First-principles data

| Formula | Space group | System | Theory | Result |
|---|---|---|---|---|
| WVN2 | P4/mmm | on the lattice of NbVN2 | DFT (PBE) | mean nearest-neighbour distance 2.142 Å; W-site bond length averaged over the 6 nearest neighbours 2.151 Å |
| ScMnCo | Amm2 | -2% biaxial strain in the (100) plane | DFT (PBE) | unit-cell parameter a 8.363 Å; lattice parameter b 4.777 Å; cell parameter along the c axis 8.096 Å; density ρ 6.523 g cm⁻³; mean nearest-neighbour distance 2.487 Å; minimum distance from Mn to its nearest neighbors 2.314 Å |